First-principles data

Task: estimate the HSE06 result for Ag$_2$MgMnO$_4$ (P2/c, monoclinic).
Answer: calculated band gap 2.17 eV

Task: estimate the HSE06 result for ZnCrO$_4$ (Cmcm, orthorhombic).
Answer: calculated band gap 3.34 eV